Calculated properties

bare β-Si3N4(0001), surface N atom (bonded to 3 Si, and to Zn of the adsorbate; 1.7 Å below the adsorbate-free surface's top heavy atom) beside reacted ZnEt2 (split into C2H5Zn (on N and Si) and C2H5 (on Si)), coverage 0.67 per nm² by HSE06 ΔSCF on r2SCAN+rVV10 geometries (remark: its lab check passed, but had no case like this; the surface is metastable, as it has a lower form; other products may be lower) => core-level N 1s binding energy (from the vacuum level of the adsorbate-free surface, calibrated to one measured line) 402.80 eV, core-level N 1s binding-energy shift (relative to the substrate's own line) 0.14 eV
copper interstitial in methylated silica glass (SiCOH) with two methyls per three silicon atoms, q = +1 e, averaged over the simulation cells by DD-PBE0 on r2SCAN geometries (remark: not checked against measurements; the glass is a bond-switching model) => barrier to migrate 10 Å from its lowest site 0.66 eV
GaN (P63mc) with Be on 2.78% of the Ga sites (1.2×10²¹ cm⁻³), periodic array of neutral dopants, at the undoped r2SCAN lattice, site symmetry 3m by r2SCAN (remark: not checked against measurements) => mean nearest-neighbor distance of Be 1.831 Å, shortest nearest-neighbor distance of Be 1.813 Å, longest nearest-neighbor distance of Be 1.837 Å, displacement of Be from the lattice site 0.02 Å, mean nearest-neighbor distance of the replaced atom in the undoped host 1.948 Å
epitaxial Mo strained to the in-plane lattice of Al(100) by RPBE (remark: the same calculation in r2SCAN+rVV10 missed its lab check on wetting) => energy per atom to add monolayer 1 from the unstrained bulk metal (negative if it wets) 1.04 eV, energy per atom to add monolayer 2 from the unstrained bulk metal 0.40 eV, energy per atom to add monolayer 3 from the unstrained bulk metal 0.28 eV, change in surface energy from the first monolayer, against the bulk metal 2.01 J/m², binding energy per atom of the first monolayer against free atoms (positive if bound) 4.61 eV, energy per atom to bury the first monolayer under the substrate's top layer -0.90 eV
monoclinic P21/c Hf0.5Zr0.5O2 with 6.25% cation-site Mn doping and 3.12% of O sites vacant for charge compensation, 0 GPa, Hf15Zr15Mn2O62 quasirandom supercell, single configuration by r2SCAN+rVV10 => effective coordination number of Mn 5.6, mean bond length of Mn 2.161 Å, effective coordination number of Hf 6.6, mean bond length of Hf 2.122 Å, effective coordination number of Zr 6.5, mean bond length of Zr 2.132 Å
gaseous IrMeF3, name: trifluoro(methyl)iridium by ωB97M-V//ωB97X-D3(BJ) (remark: not checked against measurements; a ground state's spin is unsure) => vertical ionization energy 11.00 eV, adiabatic ionization energy 9.63 eV, vertical electron affinity 3.30 eV, adiabatic electron affinity 3.82 eV
the 180° domain wall on (31-40) in wurtzite BeO, an IDB* with a kink every 3½ cells, whose step moves those kinks, at -2% biaxial strain across the polar axis by r2SCAN+rVV10 => mean bond length of Be (inside a domain) 1.624 Å, mean bond length of Be (at the wall) 1.617 Å, mean bond length of Be (at the moving wall's transition state) 1.615 Å
Si(100)-(2×1), with one H on each dimer atom, Co atom (in C5H5Co; bonded to 5 C, and to 3 Si of the surface) of the adsorbed product of the step Si-H* + CoCp2 → Si-Co(C5H5)* + CpH, coverage 0.85 per nm² by HSE06 ΔSCF on r2SCAN+rVV10 geometries (remark: not checked against measurements; the product may have lower forms; about the mean of a spin-split line; less sure for a transition metal in a compound) => core-level Co 2p3/2 binding-energy shift (relative to Co bonded to 7 C in gaseous CoCp(CO)2) -2.52 eV
the reaction Ru(tmm)(CO)* → Ru(CO)* + tmm* on Al-terminated RuAl(100), tmm: trimethylenemethane by optB88-vdW//rev-vdW-DF2 (remark: the same calculation in rev-vdW-DF2 missed its lab check; DFT didn't follow the whole path; an earlier saddle may be higher) => activation barrier from the adsorbed reactant 0.77 eV
amorphous 10:1:1 indium-gallium-zinc oxide, O atom (neighbours Zn at 1.98 Å (which has 5 O), In at 2.13 Å (6 O), In at 2.15 Å (6 O), In at 2.22 Å (7 O)), quenched, defect-free, sample ID 3, 1 eV broadening applied, energy calibrant: measured ZnO peak by r2SCAN with half a core hole (remark: not checked against measurements; a learned potential made the glass) => peak cross-section of the O K-edge absorption (1st of 2 peaks) 0.99 Mb, peak cross-section of the O K-edge absorption (2nd of 2 peaks) 0.88 Mb
GaN(0001), with OH on three in four of the top Ga atoms and H2O on the rest, after adsorbing 5.7 HF per nm², 1.05 nm² cell by r2SCAN+rVV10 (remark: a rebuilt layer, which a real surface needn't reach; the polar slab has an unscreened field; the starting surface has a lower form) => mean Bader charge (added H bonded to 1 N) 0.43 e, mean H-N bond length (added H bonded to 1 N) 1.022 Å
the reaction NH2* + NH* → NH3* + N* on N/Ti-terminated TiN(100) by optB88-vdW//rev-vdW-DF2 (remark: not checked against measurements) => reaction energy (each species adsorbed separately) 0.91 eV